First-principles data

PBEsol predicts that tetragonal ZnSc2CSn [#123] has a DOS near E_F (about ±0.2 eV) of 0.204 states/eV per atom, a G_H of 75.78 GPa, a VRH Young's modulus of 184.4 GPa, a C11 of 220.6 GPa, a C12 of 34.50 GPa and a C13 of 69.22 GPa.
HSEsol gives trigonal Zr-Pd-Cu-Al compound Zr2PdCu3Al2 [#156] a DOS near E_F (about ±0.2 eV) of 0.256 states/eV per atom.
BLYP gives tetragonal hafnium chromium nitride (HfCrN) [#129] a DOS near E_F (about ±0.2 eV) of 0.567 states/eV per atom.
PBEsol+SOC predicts that rhombohedral Fe-Co-In compound Fe2Co2In [#166] has a DOS near E_F (about ±0.2 eV) of 0.624 states/eV per atom, a maximum site-projected spin moment of 2.563 Bohr magnetons and a largest orbital moment magnitude on any atom of 0.071 Bohr magnetons.
optB88-vdW gives monoclinic Ir-Al compound Ir7Al3 [#12] (-2% (010) biaxial strain) a DOS near E_F (about ±0.2 eV) of 0.473 states/eV per atom.
r2SCAN+rVV10 gives tetragonal La [#139] a DOS near E_F (about ±0.2 eV) of 1.990 states/eV per atom and an average v_F of 3.910 10⁵ m/s.
HSE06 predicts that orthorhombic Zr-Nb-Ir compound Zr3Nb3Ir2 [#25] (constrained to the Ti3Nb3Ir2 lattice) has a DOS near E_F (about ±0.2 eV) of 0.539 states/eV per atom.
r²SCAN predicts that tetragonal silver copper titanium selenide (AgCu2TiSe4) [#121] (constrained to the AgCu2SnSe4 lattice) has a DOS near E_F (about ±0.2 eV) of 0.833 states/eV per atom.
optB86b-vdW predicts that Hf2ZrCrN4 [Pmmm] has a DOS near E_F (about ±0.2 eV) of 0.376 states/eV per atom, a spin polarisation of the electronic states near the Fermi level of 5.47 % and a maximum site-projected spin moment of 2.541 Bohr magnetons.
PBEsol gives monoclinic sodium sulfide (NaS8) [#8] (at 1.5 GPa) a DOS near E_F (about ±0.2 eV) of 0.223 states/eV per atom.
HSE06 predicts that cubic Co-V compound CoV [#221] has a DOS near E_F (about ±0.2 eV) of 0.203 states/eV per atom, a spin polarisation of the electronic states near the Fermi level of 57.89 % and a maximum site-projected spin moment of 1.765 Bohr magnetons.
PBEsol gives tetragonal nickel thallium phosphide (Ni5TlP) [#123] a DOS near E_F (about ±0.2 eV) of 0.255 states/eV per atom, a G_H of 75.10 GPa, a VRH Young's modulus of 199.0 GPa, a C11 of 275.9 GPa, a C12 of 168.4 GPa and a C13 of 132.1 GPa.
r²SCAN gives tetragonal Ga5N4P [#119] (ε_biax = +1% in the (001) plane, all other strains zero) a DOS near E_F (about ±0.2 eV) of 0.036 states/eV per atom, a strain energy of 2.757 meV/atom and a mean in-plane normal stress in the tension-positive convention of 3.510 GPa.
r²SCAN gives orthorhombic W-Mo-Au-Al compound WMoAuAl5 [#25] a DOS near E_F (about ±0.2 eV) of 0.180 states/eV per atom, a G_H of 100.5 GPa, a VRH Young's modulus of 250.6 GPa, a Poisson's ratio (Voigt–Reuss–Hill average) of 0.246, a longitudinal wave velocity of the polycrystalline aggregate of 5.960 km s⁻¹ and a v_t (polycrystal) of 3.457 km s⁻¹.
PBEsol predicts that tetragonal titanium telluride (Ti5Te4) [#87] (ε_biax = +1.6% in the (100) plane, all other strains zero) has a DOS near E_F (about ±0.2 eV) of 0.771 states/eV per atom, a strain energy of 4.840 meV/atom and a mean in-plane normal stress in the tension-positive convention of 2.493 GPa.
PBEsol gives rhombohedral hafnium copper fluoride (HfCuF6) [#166] (constrained to the HfAgF6 lattice) a DOS near E_F (about ±0.2 eV) of 0.522 states/eV per atom, a spin polarisation of the electronic states near the Fermi level of -100 % and a maximum site-projected spin moment of 0.781 Bohr magnetons.
LAK predicts that tetragonal Ti-Mn-Pd compound TiMnPd6 [#123] has a DOS near E_F (about ±0.2 eV) of 0.650 states/eV per atom, a spin polarisation of the electronic states near the Fermi level of -16.80 % and a maximum site-projected spin moment of 4.195 Bohr magnetons.
r²SCAN predicts that monoclinic Nb-Al compound NbAl6 [#12] (-0.8% [001] uniaxial strain) has a DOS near E_F (about ±0.2 eV) of 0.461 states/eV per atom, a strain energy of 0.645 meV/atom and a uniaxial tensile stress (negative in compression) of -1.428 GPa.
PBEsol gives tetragonal calcium zinc bismuth antimonide (CaZnBiSb) [#139] a DOS near E_F (about ±0.2 eV) of 0.212 states/eV per atom, a G_H of 20.15 GPa, a VRH Young's modulus of 52.31 GPa, a C11 of 81.92 GPa, a C12 of 49.06 GPa and a C13 of 28.12 GPa.
r2SCAN+D3(BJ) predicts that monoclinic CuOF [#12] (remark: doubtful) has a DOS near E_F (about ±0.2 eV) of 0.247 states/eV per atom and a spin polarisation of the electronic states near the Fermi level of -99.25 %.
rev-vdW-DF2 predicts that tetragonal tantalum molybdenum nitride (TaMoN) [#129] (at 1.5 GPa) has a DOS near E_F (about ±0.2 eV) of 0.268 states/eV per atom.
AM05 gives trigonal ordered Al0.25Ga0.75As0.25Sb0.75 [#156] a DOS near E_F (about ±0.2 eV) of 0.035 states/eV per atom.
optB88-vdW predicts that L12 TiPd3 [Pm-3m] (+2.4% biaxial strain in the (111) plane) (remark: doubtful: the average over energy may be far from the value at the Fermi level itself, and can even change the other way) has a DOS near E_F (about ±0.2 eV) of 0.688 states/eV per atom and an average v_F of 1.994 10⁵ m/s.
MS-B86bl gives tetragonal Pt-Pd-Tl compound PtPd2Tl [#123] (ε_biax = +1.6% in the (001) plane, all other strains zero) a DOS near E_F (about ±0.2 eV) of 0.882 states/eV per atom and an average v_F of 3.228 10⁵ m/s.